1. 4H-SiC [P63mc], S on C's site next to vanadium (V, which isn't a vacancy) on Si's site, 4H polytype, charge +3, on the C site with 4 Si at 1.89 Å and the Si site with 4 C at 1.88 to 1.89 Å, atom: V with 4 C at 1.90 to 2.19 Å, 1 S at 2.47 Å and 3 Si at 2.58 to 2.59 Å, part of the defect: r2SCAN ΔSCF (remark: such values missed their lab check, which had only other elements) V 2p core-level binding-energy shift relative to vanadium (V) on the Si site at charge +1 0.72 eV, initial-state part of the V 2p shift relative to vanadium (V, which isn't a vacancy) on Si's site at charge +1 0.85 eV, final-state relaxation contribution to the V 2p CLS, referenced to V (vanadium, not a vacancy) on a Si site in charge state +1 -0.13 eV